Calculated properties

Task: estimate the GGA-PBEsol result for FrVTe2 (space group C2/c, monoclinic).
Answer: D(E) averaged from about 0.2 eV below to about 0.2 eV above EF 0.633 states/eV per atom, spin polarization near the Fermi level -44.01 % and max. atomic spin moment ms 0.534 μ_B

Q: What does HSE give for Ba5Sr4 (space group I4/mmm, tetragonal)?
A: The D(E) averaged from about 0.2 eV below to about 0.2 eV above EF is 1.126 states/eV per atom.

Q: What does BLYP give for BaMg3La2 (space group P4/mmm)?
A: The D(E) averaged from about 0.2 eV below to about 0.2 eV above EF is 0.978 states/eV per atom.

Task: estimate the TASK result for Ba3Al4 (space group Immm).
Answer: D(E) averaged from about 0.2 eV below to about 0.2 eV above EF 0.744 states/eV per atom

Task: estimate the GGA-PBEsol result for the (10-10) surface of PrCd2 (space group P6/mmm) (8.8 Å film).
Answer: D(E) averaged from about 0.2 eV below to about 0.2 eV above EF 2.870 states/eV per atom, spin polarization near the Fermi level 67.20 % and max. atomic spin moment ms 2.425 μ_B

Task: estimate the PBEsol+SOC result for the (100) surface of BaPdAlSi2 (space group I-4m2) (8.6 Å film).
Answer: D(E) averaged from about 0.2 eV below to about 0.2 eV above EF 0.421 states/eV per atom

Q: What does r2SCAN+rVV10 give for the (010) surface of V5Cu (space group Cmmm) (6.0 Å film)?
A: The D(E) averaged from about 0.2 eV below to about 0.2 eV above EF is 1.827 states/eV per atom.

Task: estimate the MS-B86bl result for the (10-10) surface of UHg2 (space group P6/mmm, hexagonal) (8.8 Å film).
Answer: D(E) averaged from about 0.2 eV below to about 0.2 eV above EF 1.679 states/eV per atom, spin polarization near the Fermi level 63.10 % and max. atomic spin moment ms 3.195 μ_B

Task: estimate the WC result for the (110) surface of MgZrPdZn (space group F-43m, cubic) (18.3 Å film).
Answer: D(E) averaged from about 0.2 eV below to about 0.2 eV above EF 0.547 states/eV per atom

Task: estimate the GGA-PBEsol result for the (100) surface of LaRu2GeN (space group Cmcm, orthorhombic) (5.9 Å film).
Answer: D(E) averaged from about 0.2 eV below to about 0.2 eV above EF 0.732 states/eV per atom

Q: What does GGA-PBEsol give for the (100) surface of Sc2Cu2Sn (space group P4/mbm, tetragonal) (7.1 Å film) (remark: doubtful)?
A: The D(E) averaged from about 0.2 eV below to about 0.2 eV above EF is 0.779 states/eV per atom.

Task: estimate the GGA-PBEsol result for the (11-20) surface of Ti2PtCuAl2 (space group P-6m2, hexagonal) (8.7 Å film).
Answer: D(E) averaged from about 0.2 eV below to about 0.2 eV above EF 0.912 states/eV per atom

Task: estimate the r²SCAN result for the (110) surface of Ca2Sn2AsP (space group P4mm) (11.8 Å film).
Answer: D(E) averaged from about 0.2 eV below to about 0.2 eV above EF 0.261 states/eV per atom

Q: What does r²SCAN give for the (100) surface of TaNiGe (space group Pnma) (9.3 Å film)?
A: The D(E) averaged from about 0.2 eV below to about 0.2 eV above EF is 0.872 states/eV per atom.

Q: What does r2SCAN+D3(BJ)+SOC give for the (001) surface of HfGe (space group Cmcm, orthorhombic) (9.6 Å film)?
A: The D(E) averaged from about 0.2 eV below to about 0.2 eV above EF is 0.266 states/eV per atom.

Q: What does vdW-DF-cx give for the (001) surface of PtNiZn3 (space group C2/c, monoclinic) (6.4 Å film)?
A: The D(E) averaged from about 0.2 eV below to about 0.2 eV above EF is 0.475 states/eV per atom.

Task: estimate the vdW-DF2 result for the (100) surface of ScZrIn (space group I4mm) (4.9 Å film).
Answer: D(E) averaged from about 0.2 eV below to about 0.2 eV above EF 1.466 states/eV per atom

Q: What does GGA-PBEsol give for the (010) surface of Co5Pt6Cu (space group Cmmm, orthorhombic) (17.1 Å film)?
A: The D(E) averaged from about 0.2 eV below to about 0.2 eV above EF is 1.146 states/eV per atom, the spin polarization near the Fermi level is -60.19 % and the max. atomic spin moment ms is 2.072 μ_B.

Q: What does DFT-LDA give for a slab model of the (10-10) surface of Ca2YGa6 (about 13 Å thick ({11-20} on the underlying hexagonal axes), with Sc for the outermost Ca)?
A: The D(E) averaged from about 0.2 eV below to about 0.2 eV above EF is 0.586 states/eV per atom.

Task: estimate the r²SCAN result for the (010) surface of CoNiB (space group Fdd2, orthorhombic) (4.6 Å film).
Answer: D(E) averaged from about 0.2 eV below to about 0.2 eV above EF 0.700 states/eV per atom, spin polarization near the Fermi level -23.32 % and max. atomic spin moment ms 1.136 μ_B

Q: What does EV93 give for the (11-20) surface of TiVN (space group P3m1, trigonal) (4.3 Å film)?
A: The D(E) averaged from about 0.2 eV below to about 0.2 eV above EF is 0.860 states/eV per atom.

Task: estimate the GGA-PBEsol result for the (10-11) surface of MgNi2In4 (space group R-3m, rhombohedral) (3.7 Å film) (remark: doubtful).
Answer: D(E) averaged from about 0.2 eV below to about 0.2 eV above EF 0.549 states/eV per atom

Q: What does r2SCAN+SOC give for the (100) surface of LaHfNbN3 (space group P21/m, monoclinic) (16.7 Å film)?
A: The D(E) averaged from about 0.2 eV below to about 0.2 eV above EF is 0.366 states/eV per atom.

Task: estimate the r2SCAN+SOC result for the (001) surface of Rh8Ni (space group I4/mmm, tetragonal) (5.6 Å film).
Answer: D(E) averaged from about 0.2 eV below to about 0.2 eV above EF 1.603 states/eV per atom

Q: What does rMS-RPBEl give for the (100) surface of SrPdRuGe2 (space group I-4m2) (8.4 Å film)?
A: The D(E) averaged from about 0.2 eV below to about 0.2 eV above EF is 0.443 states/eV per atom.

Q: What does r²SCAN give for MnFeAl2 (space group I-4m2, tetragonal)?
A: The D(E) averaged from about 0.2 eV below to about 0.2 eV above EF is 0.519 states/eV per atom, the ⟨vF⟩ is 4.289 10⁵ m/s, the spin polarization near the Fermi level is -58.99 % and the max. atomic spin moment ms is 3.017 μ_B.

Q: What does HSEsol give for Sr2PdIn2 (space group C2/m, monoclinic)?
A: The D(E) averaged from about 0.2 eV below to about 0.2 eV above EF is 0.489 states/eV per atom.

Q: What does HSE give for the (100) surface of CoPtPdNi (space group I-4m2, tetragonal) (3.8 Å film)?
A: The D(E) averaged from about 0.2 eV below to about 0.2 eV above EF is 0.385 states/eV per atom, the spin polarization near the Fermi level is -21.30 % and the max. atomic spin moment ms is 2.438 μ_B.

Task: estimate the DFT-LDA result for the (110) surface of InNiGe (space group F-43m) (8.4 Å film).
Answer: D(E) averaged from about 0.2 eV below to about 0.2 eV above EF 0.623 states/eV per atom

Q: What does HSE give for the (101) surface of AuCuIn4 (space group P4/mmm, tetragonal) (7.4 Å film) (remark: doubtful)?
A: The D(E) averaged from about 0.2 eV below to about 0.2 eV above EF is 0.420 states/eV per atom.

Task: estimate the HSE result for the (010) surface of ZrPtGe (space group Pnma, orthorhombic) (7.9 Å film).
Answer: D(E) averaged from about 0.2 eV below to about 0.2 eV above EF 0.459 states/eV per atom

Q: What does PBEsol+SOC give for CoO2 (space group R-3m, rhombohedral)?
A: The D(E) averaged from about 0.2 eV below to about 0.2 eV above EF is 0.813 states/eV per atom, the max. atomic spin moment ms is 0.649 μ_B and the maximum on-site orbital magnetic moment (absolute value) is 0.051 μ_B.